First-principles data

α-phase Ga₂O₃ (space group R-3c) with 6.25% of the Ga atoms replaced by Nb (2.6×10²¹ cm⁻³), periodic dopants in the neutral charge state, lattice vectors of the r2SCAN-relaxed undoped host, spin-orbit effects omitted / HSE06 on r²SCAN geometries (remark: not checked against measurements) / centre energy of the second-lowest minority-spin Nb d band in the conduction band relative to E_v: 7.72 eV / E_bottom of the second-lowest minority-spin Nb d level in the CB measured from the VBM: 7.51 eV / E_top of the second-lowest minority-spin Nb-d resonance in the conduction band, relative to the valence-band maximum: 8.02 eV / fractional occupancy of the second-lowest Nb d-derived level in the conduction band, minority spin: 0.0 % / Nb character of the second-lowest minority-spin Nb-d level in the CB: 59 %